Relaxed structures from a DFT study of Ge on In's site at the P core of the Lomer edge dislocation in InP (F-43m)

They can include metastable forms and reference structures, such as a clean host or a free molecule. Learned potentials proposed many of the starting structures, and made any amorphous part.

The defect in the dipole's cell (GeIn279P280, net moment 0.9 μB), relaxed in r2SCAN:
560
Lattice="20.6708 -20.9767 -2.0937 20.6722 20.9767 2.0832 0 0 16.707" pbc="T T T"
In 20.705 -18.761 -0.004
P 22.861 -17.258 -0.005
P 18.734 -17.201 -0.004
In 21.268 -12.769 -0.004
In 25.398 -12.804 -0.006
In 17.208 -12.647 -0.002
In 13.121 -12.467 -0.015
P 27.554 -11.35 -0.006
P 23.351 -11.258 -0.005
P 19.282 -11.203 -0.004
P 11.023 -11.099 -0.006
P 15.22 -11.113 -0.011
In 8.95 -6.914 0.001
In 13.093 -6.914 -0.001
In 17.188 -6.833 -0.003
In 21.201 -6.74 -0.005
In 25.362 -6.731 -0.005
In 29.587 -6.657 -0.007
In 33.8 -6.657 -0.007
P 11.021 -5.535 -0.001
P 6.931 -5.433 0
P 15.112 -5.434 -0.003
P 19.125 -5.229 -0.004
P 23.237 -5.224 -0.005
P 27.421 -5.169 -0.006
P 35.968 -5.174 -0.008
P 31.691 -5.066 -0.006
In 9.651 -1.225 -0.001
In 12.39 -1.225 -0.001
In 1.566 -0.764 0.002
In 5.723 -0.845 0.001
In 16.317 -0.845 -0.004
In 20.47 -0.765 -0.005
In 24.667 -0.742 -0.003
In 38.696 -0.732 -0.009
In 28.925 -0.613 -0.042
In 34.422 -0.648 -0.018
P 20.233 -20.206 2.084
In 23.127 -15.784 2.083
In 19.011 -15.737 2.085
P 25.281 -14.311 2.083
P 21.117 -14.243 2.085
P 17.116 -14.084 2.084
In 19.296 -9.755 2.085
In 23.368 -9.755 2.084
In 27.55 -9.8 2.082
In 11.023 -9.693 2.085
In 15.213 -9.702 2.079
P 8.922 -8.328 2.086
P 13.121 -8.326 2.084
P 17.266 -8.261 2.082
P 25.456 -8.251 2.083
P 21.314 -8.219 2.084
P 29.62 -8.209 2.082
In 11.022 -4.127 2.088
In 7.062 -4.016 2.09
In 14.98 -4.016 2.086
In 18.896 -3.765 2.085
In 23.013 -3.739 2.084
In 36.122 -3.656 2.078
In 27.276 -3.639 2.071
In 31.696 -3.503 2.075
P 9.071 -2.578 2.087
P 12.972 -2.578 2.087
P 5.254 -2.28 2.089
P 16.788 -2.279 2.085
P 20.879 -2.219 2.083
P 25.044 -2.204 2.085
P 38.341 -2.204 2.079
P 29.373 -2.066 2.053
P 34.021 -2.101 2.076
In 8.505 2.007 2.088
In 13.535 2.008 2.087
In 4.214 2.183 2.089
In 17.826 2.182 2.086
In 22 2.212 2.089
In 26.075 2.252 2.097
In 37.296 2.253 2.082
In 29.898 2.782 2.081
In 33.463 2.755 2.075
P 11.022 3.208 2.087
P 6.46 3.612 2.088
P 15.582 3.611 2.086
P 19.85 3.717 2.087
P 23.971 3.772 2.088
P 27.787 4.073 2.091
P 35.573 4.064 2.08
P 31.691 4.472 2.094
In 8.946 8.008 2.087
In 13.102 8.008 2.086
In 17.322 8.169 2.085
In 21.455 8.202 2.083
In 25.522 8.311 2.07
In 29.585 8.533 2.087
P 11.024 9.604 2.087
P 15.165 9.624 2.086
P 19.371 9.712 2.084
P 23.446 9.76 2.076
P 27.484 9.876 2.079
In 25.525 14.148 2.083
In 17.356 14.242 2.085
In 21.513 14.235 2.084
P 23.587 15.75 2.084
P 19.477 15.752 2.084
In 20.708 -18.761 4.172
P 22.863 -17.258 4.172
P 18.737 -17.201 4.173
In 21.269 -12.768 4.173
In 25.398 -12.803 4.171
In 17.208 -12.649 4.173
In 13.133 -12.446 4.174
P 23.352 -11.256 4.173
P 27.554 -11.349 4.171
P 19.283 -11.203 4.173
P 11.022 -11.098 4.175
P 15.232 -11.099 4.174
In 8.95 -6.921 4.176
In 13.093 -6.919 4.174
In 17.184 -6.84 4.173
In 21.201 -6.74 4.172
In 25.367 -6.724 4.167
In 29.588 -6.651 4.169
In 33.799 -6.652 4.168
P 11.021 -5.54 4.175
P 6.932 -5.438 4.176
P 15.111 -5.437 4.173
P 19.122 -5.233 4.172
P 23.237 -5.223 4.172
P 27.425 -5.158 4.163
P 35.968 -5.172 4.167
P 31.691 -5.058 4.165
In 9.652 -1.225 4.175
In 12.39 -1.225 4.176
In 1.57 -0.765 4.178
In 5.725 -0.846 4.177
In 16.315 -0.847 4.173
In 20.468 -0.768 4.173
In 24.677 -0.735 4.174
In 38.705 -0.734 4.168
In 28.951 -0.647 4.168
In 34.435 -0.648 4.169
P 7.935 0.617 4.176
P 14.106 0.617 4.175
P 3.755 0.738 4.178
P 18.286 0.737 4.173
P 22.478 0.768 4.174
P 26.687 0.835 4.176
P 36.697 0.837 4.169
P 30.575 1.376 4.151
P 32.807 1.374 4.162
In 11.021 4.803 4.176
In 6.655 5.104 4.177
In 15.387 5.103 4.175
In 19.585 5.192 4.175
In 23.699 5.24 4.176
In 27.688 5.513 4.181
In 35.691 5.502 4.17
In 31.692 5.833 4.183
P 8.921 6.443 4.176
P 13.122 6.442 4.175
P 17.432 6.663 4.175
P 21.596 6.731 4.174
P 25.591 6.897 4.173
P 29.584 7.135 4.172
P 33.799 7.133 4.168
In 11.023 11.168 4.175
In 15.167 11.175 4.175
In 19.35 11.217 4.172
In 23.423 11.215 4.165
In 27.496 11.283 4.169
P 17.263 12.72 4.173
P 25.443 12.721 4.169
P 13.096 12.766 4.175
P 21.405 12.751 4.17
In 19.701 17.238 4.174
In 23.817 17.213 4.173
P 21.834 18.758 4.173
P 20.233 -20.206 6.26
In 23.127 -15.784 6.26
In 19.011 -15.737 6.261
P 25.281 -14.312 6.26
P 21.117 -14.244 6.261
P 17.116 -14.084 6.261
In 19.297 -9.755 6.26
In 27.551 -9.796 6.259
In 11.023 -9.693 6.264
In 15.213 -9.702 6.268
In 23.372 -9.75 6.26
P 8.922 -8.328 6.266
P 13.122 -8.325 6.264
P 17.267 -8.26 6.265
P 21.314 -8.218 6.26
P 25.46 -8.243 6.259
P 29.62 -8.205 6.259
In 11.021 -4.128 6.262
In 7.063 -4.016 6.263
In 14.979 -4.017 6.261
In 18.894 -3.767 6.26
In 23.012 -3.738 6.26
In 27.266 -3.655 6.259
In 36.124 -3.659 6.257
In 31.698 -3.51 6.258
P 9.071 -2.578 6.263
P 12.971 -2.579 6.263
P 5.254 -2.28 6.265
P 16.787 -2.28 6.261
P 20.876 -2.221 6.261
P 25.043 -2.205 6.261
P 38.343 -2.206 6.256
P 29.364 -2.103 6.258
P 34.025 -2.108 6.257
In 8.505 2.007 6.265
In 13.535 2.007 6.263
In 4.215 2.183 6.266
In 17.825 2.181 6.262
In 22.002 2.214 6.261
In 26.083 2.255 6.261
In 37.299 2.254 6.256
In 29.911 2.75 6.261
In 33.47 2.752 6.255
P 11.021 3.207 6.264
P 6.461 3.612 6.265
P 15.581 3.61 6.263
P 19.849 3.717 6.262
P 23.973 3.773 6.261
P 27.804 4.066 6.26
P 35.577 4.066 6.256
P 31.689 4.462 6.258
In 8.944 8.01 6.265
In 13.098 8.009 6.264
In 17.315 8.172 6.263
In 21.445 8.207 6.262
In 25.501 8.335 6.261
In 29.581 8.535 6.259
P 11.022 9.606 6.265
P 15.16 9.627 6.264
P 19.363 9.717 6.262
P 23.428 9.776 6.261
P 27.48 9.879 6.26
In 25.526 14.143 6.26
In 17.355 14.243 6.262
In 21.516 14.229 6.261
P 19.481 15.748 6.261
P 23.589 15.746 6.261
In 20.705 -18.762 8.349
P 22.861 -17.259 8.348
P 18.734 -17.202 8.349
In 21.268 -12.768 8.348
In 25.398 -12.803 8.348
In 17.208 -12.646 8.347
P 23.352 -11.256 8.347
P 27.555 -11.349 8.346
P 19.282 -11.202 8.349
In 13.094 -6.914 8.35
In 21.202 -6.74 8.349
In 29.588 -6.651 8.348
In 33.799 -6.652 8.349
P 23.238 -5.223 8.348
P 35.968 -5.171 8.348
In 16.315 -0.847 8.35
In 20.468 -0.768 8.349
In 24.677 -0.735 8.348
In 38.705 -0.734 8.343
In 28.952 -0.646 8.348
In 34.435 -0.648 8.346
P 18.286 0.737 8.349
P 22.478 0.768 8.348
P 26.687 0.835 8.345
P 36.697 0.836 8.343
P 32.807 1.374 8.349
In 23.699 5.239 8.346
In 27.688 5.512 8.338
In 35.691 5.502 8.343
In 31.692 5.832 8.333
P 21.596 6.731 8.349
P 25.591 6.896 8.349
P 29.584 7.135 8.346
P 33.799 7.133 8.346
In 27.496 11.283 8.35
In 19.702 17.236 8.35
In 23.818 17.212 8.349
P 21.835 18.757 8.349
In 13.121 -12.467 8.364
P 11.023 -11.099 8.355
P 15.22 -11.112 8.358
In 8.95 -6.914 8.351
In 17.189 -6.833 8.35
In 25.367 -6.724 8.352
P 11.022 -5.535 8.351
P 6.931 -5.433 8.353
P 15.112 -5.434 8.351
P 19.126 -5.228 8.35
P 27.426 -5.158 8.356
P 31.691 -5.058 8.351
In 9.652 -1.226 8.351
In 12.39 -1.226 8.352
In 1.57 -0.765 8.354
In 5.725 -0.846 8.353
P 7.936 0.616 8.353
P 14.106 0.617 8.351
P 3.755 0.738 8.354
P 30.576 1.375 8.369
In 11.021 4.803 8.352
In 6.655 5.104 8.353
In 15.387 5.103 8.351
In 19.585 5.192 8.35
P 8.921 6.443 8.353
P 13.122 6.442 8.352
P 17.432 6.663 8.351
In 11.023 11.171 8.353
In 15.166 11.178 8.353
In 19.349 11.218 8.352
In 23.423 11.215 8.357
P 17.262 12.722 8.352
P 25.443 12.721 8.35
P 13.095 12.77 8.353
P 21.405 12.751 8.354
P 20.226 -20.205 10.437
In 23.126 -15.784 10.437
In 19.011 -15.738 10.436
P 25.281 -14.312 10.436
P 21.116 -14.244 10.437
P 17.118 -14.08 10.437
In 19.297 -9.754 10.437
In 23.369 -9.755 10.436
In 27.551 -9.8 10.435
In 11.022 -9.683 10.437
In 15.216 -9.694 10.438
P 8.922 -8.32 10.441
P 13.123 -8.321 10.439
P 17.27 -8.257 10.439
P 25.456 -8.251 10.436
P 21.315 -8.219 10.437
P 29.621 -8.21 10.434
In 11.022 -4.125 10.44
In 7.063 -4.014 10.441
In 14.98 -4.015 10.439
In 18.896 -3.764 10.439
In 23.014 -3.739 10.436
In 36.121 -3.656 10.436
In 27.276 -3.639 10.448
In 31.696 -3.503 10.441
P 9.071 -2.577 10.44
P 12.972 -2.576 10.441
P 5.254 -2.279 10.442
P 16.789 -2.278 10.439
P 20.88 -2.218 10.439
P 25.044 -2.204 10.437
P 38.34 -2.203 10.433
P 34.02 -2.102 10.438
In 8.505 2.007 10.441
In 13.535 2.007 10.439
In 4.214 2.182 10.443
In 17.826 2.181 10.437
In 22 2.212 10.434
In 26.075 2.251 10.424
In 37.296 2.252 10.43
In 29.899 2.781 10.441
In 33.463 2.754 10.435
P 11.022 3.207 10.441
P 6.46 3.611 10.442
P 15.582 3.61 10.439
P 19.85 3.717 10.438
P 23.971 3.772 10.433
P 27.788 4.072 10.429
P 35.573 4.064 10.432
P 31.691 4.472 10.422
In 8.946 8.009 10.441
In 13.101 8.008 10.441
In 17.321 8.17 10.441
In 21.454 8.203 10.44
In 29.585 8.533 10.43
P 11.024 9.605 10.44
P 15.164 9.625 10.44
P 19.371 9.713 10.44
P 23.447 9.76 10.446
P 27.484 9.876 10.441
In 25.525 14.148 10.437
In 17.355 14.244 10.441
In 21.513 14.235 10.439
P 23.588 15.75 10.438
P 19.478 15.752 10.44
P 29.374 -2.067 10.462
In 25.522 8.311 10.452
In 20.7 -18.761 12.526
P 22.858 -17.259 12.525
P 18.729 -17.2 12.526
In 21.268 -12.769 12.526
In 25.398 -12.804 12.524
In 17.209 -12.646 12.526
In 13.129 -12.443 12.528
P 27.555 -11.35 12.524
P 23.351 -11.258 12.525
P 19.283 -11.202 12.526
P 11.025 -11.087 12.528
P 15.23 -11.101 12.527
In 8.95 -6.912 12.53
In 13.093 -6.913 12.528
In 17.188 -6.833 12.527
In 21.201 -6.74 12.526
In 25.362 -6.731 12.524
In 29.587 -6.657 12.524
In 33.801 -6.657 12.523
P 11.022 -5.534 12.529
P 6.931 -5.432 12.53
P 15.112 -5.433 12.528
P 19.125 -5.229 12.526
P 23.238 -5.224 12.525
P 27.421 -5.169 12.525
P 35.968 -5.175 12.522
P 31.692 -5.066 12.522
In 9.652 -1.224 12.528
In 12.39 -1.225 12.53
In 1.566 -0.763 12.531
In 5.723 -0.845 12.531
In 16.317 -0.845 12.528
In 20.471 -0.764 12.528
In 24.667 -0.742 12.524
In 38.695 -0.732 12.521
In 34.42 -0.648 12.532
P 7.935 0.617 12.53
P 14.108 0.617 12.527
P 3.752 0.738 12.531
P 18.29 0.738 12.525
P 22.482 0.77 12.523
P 26.675 0.833 12.513
P 36.681 0.841 12.521
P 32.769 1.39 12.539
In 11.024 4.803 12.529
In 6.656 5.104 12.53
In 15.395 5.101 12.529
In 19.6 5.188 12.529
In 23.719 5.23 12.525
In 27.738 5.477 12.528
In 35.699 5.503 12.512
In 31.672 5.814 12.507
P 8.923 6.442 12.529
P 13.128 6.441 12.529
P 17.443 6.66 12.529
P 21.615 6.724 12.528
P 25.631 6.863 12.546
P 29.589 7.143 12.531
P 33.784 7.107 12.543
In 11.023 11.168 12.529
In 15.168 11.175 12.529
In 19.351 11.217 12.528
In 23.422 11.219 12.527
In 27.498 11.29 12.524
P 17.264 12.72 12.528
P 25.443 12.725 12.525
P 13.096 12.766 12.528
P 21.404 12.754 12.528
In 19.7 17.239 12.528
In 23.817 17.214 12.526
P 21.834 18.759 12.526
In 28.926 -0.613 12.556
P 30.535 1.48 12.64
P 20.227 -20.205 14.615
In 23.126 -15.784 14.613
In 19.011 -15.738 14.615
P 25.281 -14.312 14.613
P 21.116 -14.244 14.614
P 17.118 -14.08 14.615
In 19.297 -9.755 14.615
In 23.369 -9.755 14.614
In 27.55 -9.8 14.612
In 11.022 -9.683 14.619
In 15.216 -9.694 14.616
P 8.922 -8.32 14.618
P 13.123 -8.321 14.617
P 17.27 -8.257 14.616
P 25.456 -8.251 14.613
P 21.315 -8.219 14.614
P 29.621 -8.211 14.612
In 11.021 -4.126 14.618
In 7.062 -4.014 14.619
In 14.98 -4.015 14.616
In 18.895 -3.765 14.615
In 23.011 -3.74 14.614
In 27.261 -3.658 14.613
In 36.124 -3.662 14.61
In 31.695 -3.519 14.611
P 9.071 -2.576 14.617
P 12.972 -2.577 14.618
P 5.253 -2.278 14.619
P 16.788 -2.278 14.616
P 20.878 -2.219 14.615
P 25.041 -2.204 14.614
P 38.338 -2.203 14.61
P 29.361 -2.101 14.611
P 34.016 -2.115 14.611
In 8.506 2.007 14.618
In 13.546 2.008 14.617
In 4.212 2.183 14.62
In 17.852 2.184 14.615
In 22.057 2.217 14.615
In 26.152 2.231 14.613
In 37.293 2.252 14.609
In 33.493 2.746 14.607
Ge 30.02 2.809 14.612
P 11.026 3.207 14.617
P 6.46 3.611 14.618
P 15.599 3.609 14.616
P 19.888 3.713 14.616
P 24.053 3.77 14.614
P 27.997 3.961 14.614
P 35.575 4.078 14.609
P 31.634 4.404 14.611
In 8.946 8.008 14.618
In 13.103 8.007 14.617
In 17.322 8.169 14.616
In 21.455 8.202 14.615
In 25.516 8.327 14.614
In 29.587 8.549 14.612
P 11.024 9.604 14.617
P 15.166 9.624 14.617
P 19.372 9.712 14.615
P 23.441 9.767 14.615
P 27.483 9.884 14.613
In 25.526 14.148 14.614
In 17.356 14.242 14.616
In 21.514 14.236 14.616
P 19.478 15.752 14.616
P 23.588 15.75 14.615
P 30.534 1.482 16.586
P 7.935 0.617 16.707
P 14.107 0.616 16.706
P 3.752 0.738 16.708
P 18.289 0.738 16.705
P 22.481 0.77 16.707
P 26.674 0.834 16.715
P 36.683 0.841 16.699
P 32.769 1.391 16.678
In 11.024 4.803 16.705
In 6.656 5.104 16.707
In 15.395 5.102 16.704
In 19.6 5.188 16.702
In 23.719 5.23 16.704
In 27.737 5.477 16.698
In 35.699 5.503 16.707
In 31.672 5.813 16.715
P 8.923 6.442 16.706
P 13.128 6.441 16.705
P 17.443 6.66 16.704
P 21.615 6.724 16.701
P 25.631 6.863 16.682
P 29.589 7.142 16.693
P 33.783 7.107 16.678
In 11.024 11.166 16.705
In 15.168 11.175 16.705
In 19.351 11.217 16.703
In 23.422 11.219 16.702
In 27.497 11.29 16.703
P 17.264 12.72 16.704
P 25.443 12.725 16.702
P 13.097 12.765 16.705
P 21.404 12.753 16.703
In 19.699 17.24 16.704
In 23.816 17.215 16.703
P 21.833 18.759 16.703
